With r2SCAN+U, we obtain for LiMnV(PO4)3 (space group P-1) an absolute value of the nuclear quadrupole coupling constant of manganese of 47.0 MHz, a highest ν<sub>NQR</sub>(Mn) of 14.0 MHz, a principal component of the electric field gradient at the vanadium site of -2.96 ×10²¹ V/m², an asymmetry parameter of the electric field gradient at V of 0.72, an absolute value of the nuclear quadrupole coupling constant of vanadium of 3.72 MHz and a highest ν<sub>NQR</sub>(V) of 0.753 MHz.

With r2SCAN+rVV10, we obtain for BaSrPb2I8 (space group P2/m) an absolute value of the nuclear quadrupole coupling constant of strontium of 11.4 MHz, a highest ν<sub>NQR</sub>(Sr) of 1.87 MHz, a principal component of the electric field gradient at the lead site of -3.50 ×10²¹ V/m² and an asymmetry parameter of the electric field gradient at Pb of 0.38.

Calculations on La<sub>2</sub>Zn<sub>2</sub>In (space group P4/mbm, No. 127) with r2SCAN yield an absolute value of the nuclear quadrupole coupling constant of zinc of 6.04 MHz, a highest ν<sub>NQR</sub>(Zn) of 1.74 MHz, a principal component of the electric field gradient at the indium site of -3.39 ×10²¹ V/m², an asymmetry parameter of the electric field gradient at In of 0.00, an absolute value of the nuclear quadrupole coupling constant of indium of 63.2 MHz and a highest ν<sub>NQR</sub>(In) of 10.5 MHz.

Calculations on Ca2Ge2Bi (space group P4/mbm) with r2SCAN+rVV10 yield an absolute value of the nuclear quadrupole coupling constant of germanium of 45.5 MHz, a highest ν<sub>NQR</sub>(Ge) of 7.52 MHz, a principal component of the electric field gradient at the bismuth site of -84.2 ×10²¹ V/m², an asymmetry parameter of the electric field gradient at Bi of 0.00, an absolute value of the nuclear quadrupole coupling constant of bismuth of 859 MHz and a highest ν<sub>NQR</sub>(Bi) of 143 MHz.

With r2SCAN, we obtain for HfTiC (space group P3m1) an absolute value of the nuclear quadrupole coupling constant of titanium of 3.63 MHz, a highest ν<sub>NQR</sub>(Ti) of 0.777 MHz, a principal component of the electric field gradient at the carbon site of 0.27 ×10²¹ V/m² and an asymmetry parameter of the electric field gradient at C of 0.00.

With r2SCAN, we obtain for SrGa<sub>2</sub>Al (space group Pnma, No. 62) an absolute value of the nuclear quadrupole coupling constant of aluminum of 3.42 MHz and a highest ν<sub>NQR</sub>(Al) of 0.955 MHz.

Calculations on HfVO4 (space group P2/c) with r2SCAN+U yield an absolute value of the nuclear quadrupole coupling constant of vanadium of 5.95 MHz and a highest ν<sub>NQR</sub>(V) of 1.24 MHz.

With r2SCAN, we obtain for KLi<sub>6</sub>BiO<sub>6</sub> (space group R-3m, No. 166) an absolute value of the nuclear quadrupole coupling constant of lithium of 0.185 MHz, a highest ν<sub>NQR</sub>(Li) of 0.093 MHz, a principal component of the electric field gradient at the bismuth site of 11.0 ×10²¹ V/m², an asymmetry parameter of the electric field gradient at Bi of 0.00, an absolute value of the nuclear quadrupole coupling constant of bismuth of 112 MHz and a highest ν<sub>NQR</sub>(Bi) of 18.7 MHz.

With r2SCAN, we obtain for CaY<sub>2</sub>ScSe<sub>4</sub> (space group P2/m, No. 10) an absolute value of the nuclear quadrupole coupling constant of scandium of 0.983 MHz and a highest ν<sub>NQR</sub>(Sc) of 0.193 MHz.

With r2SCAN, we obtain for Ba<sub>2</sub>Ag<sub>3</sub>AlGe<sub>4</sub> (space group P-4m2, No. 115) an absolute value of the nuclear quadrupole coupling constant of aluminum of 3.39 MHz and a highest ν<sub>NQR</sub>(Al) of 1.02 MHz.

With r2SCAN+rVV10, we obtain for NaSrInBr<sub>6</sub> (space group P-31c, No. 163) an absolute value of the nuclear quadrupole coupling constant of strontium of 17.8 MHz, a highest ν<sub>NQR</sub>(Sr) of 2.96 MHz, a principal component of the electric field gradient at the indium site of -0.28 ×10²¹ V/m², an asymmetry parameter of the electric field gradient at In of 0.00, an absolute value of the nuclear quadrupole coupling constant of indium of 5.19 MHz and a highest ν<sub>NQR</sub>(In) of 0.865 MHz.

With r2SCAN, we obtain for SrEuZrTiO<sub>6</sub> (space group F-43m, No. 216) an absolute value of the nuclear quadrupole coupling constant of oxygen of 0.495 MHz and a highest ν<sub>NQR</sub>(O) of 0.135 MHz.

With r2SCAN+U+rVV10, we obtain for Ag<sub>3</sub>MoBr<sub>2</sub>Cl<sub>6</sub> (space group C2/m, No. 12) an absolute value of the nuclear quadrupole coupling constant of bromine of 255 MHz and a highest ν<sub>NQR</sub>(Br) of 130 MHz.

Calculations on CsTaB<sub>2</sub>O<sub>6</sub> (space group Pmn2<sub>1</sub>, No. 31) with r2SCAN yield an absolute value of the nuclear quadrupole coupling constant of tantalum of 1331 MHz, a highest ν<sub>NQR</sub>(Ta) of 284 MHz, a principal component of the electric field gradient at the boron site of 2.51 ×10²¹ V/m², an asymmetry parameter of the electric field gradient at B of 0.24, an absolute value of the nuclear quadrupole coupling constant of boron of 2.46 MHz and a highest ν<sub>NQR</sub>(B) of 1.24 MHz.

Calculations on ZrVIr (space group Imma, No. 74) with r2SCAN yield an absolute value of the nuclear quadrupole coupling constant of vanadium of 3.60 MHz and a highest ν<sub>NQR</sub>(V) of 0.769 MHz.

With r2SCAN, we obtain for MgNiRh<sub>2</sub>B (space group P4/mmm, No. 123) an absolute value of the nuclear quadrupole coupling constant of nickel of 0.708 MHz, a highest ν<sub>NQR</sub>(Ni) of 0.354 MHz, a principal component of the electric field gradient at the rhodium site of 5.64 ×10²¹ V/m², an asymmetry parameter of the electric field gradient at Rh of 0.78, a principal component of the electric field gradient at the boron site of 0.16 ×10²¹ V/m² and an asymmetry parameter of the electric field gradient at B of 0.00.

Calculations on BaCa<sub>2</sub>Au (space group Immm, No. 71) with r2SCAN yield an absolute value of the nuclear quadrupole coupling constant of calcium of 2.00 MHz and a highest ν<sub>NQR</sub>(Ca) of 0.426 MHz.

With r2SCAN, we obtain for Mg<sub>2</sub>Ag<sub>7</sub>InSb<sub>2</sub> (space group Cmmm, No. 65) an absolute value of the nuclear quadrupole coupling constant of indium of 34.6 MHz, a highest ν<sub>NQR</sub>(In) of 5.52 MHz, a principal component of the electric field gradient at the antimony site of 18.0 ×10²¹ V/m², an asymmetry parameter of the electric field gradient at Sb of 0.31, an absolute value of the nuclear quadrupole coupling constant of antimony of 236 MHz and a highest ν<sub>NQR</sub>(Sb) of 69.6 MHz.

Calculations on Ru2CrGe (space group P4/mmm) with r2SCAN yield an absolute value of the nuclear quadrupole coupling constant of chromium of 5.83 MHz, a highest ν<sub>NQR</sub>(Cr) of 2.91 MHz, a principal component of the electric field gradient at the germanium site of 4.83 ×10²¹ V/m², an asymmetry parameter of the electric field gradient at Ge of 0.00, an absolute value of the nuclear quadrupole coupling constant of germanium of 22.9 MHz and a highest ν<sub>NQR</sub>(Ge) of 3.82 MHz.

With r2SCAN, we obtain for SrCrTeO<sub>6</sub> (space group P312, No. 149) an absolute value of the nuclear quadrupole coupling constant of oxygen of 6.00 MHz and a highest ν<sub>NQR</sub>(O) of 1.66 MHz.

With r2SCAN+rVV10, we obtain for C<sub>11</sub>H<sub>14</sub>N<sub>2</sub>OS (space group P-1, No. 2) an absolute value of the nuclear quadrupole coupling constant of sulfur of 34.3 MHz and a highest ν<sub>NQR</sub>(S) of 18.4 MHz.

With r2SCAN, we obtain for Ba<sub>3</sub>InGaSi<sub>2</sub> (space group Imm2, No. 44) an absolute value of the nuclear quadrupole coupling constant of gallium of 5.81 MHz and a highest ν<sub>NQR</sub>(Ga) of 2.98 MHz.

Calculations on Tl<sub>2</sub>MnBr<sub>2</sub>Cl<sub>2</sub> (space group C2/m, No. 12) with r2SCAN+U+rVV10 yield an absolute value of the nuclear quadrupole coupling constant of chlorine of 13.3 MHz and a highest ν<sub>NQR</sub>(Cl) of 6.72 MHz.

Calculations on La<sub>2</sub>Hf<sub>2</sub>O<sub>5</sub>Te<sub>2</sub> (space group I4/mmm, No. 139) with r2SCAN+rVV10 yield an absolute value of the nuclear quadrupole coupling constant of hafnium of 950 MHz, a highest ν<sub>NQR</sub>(Hf) of 204 MHz, a principal component of the electric field gradient at the tellurium site of 10.2 ×10²¹ V/m² and an asymmetry parameter of the electric field gradient at Te of 0.00.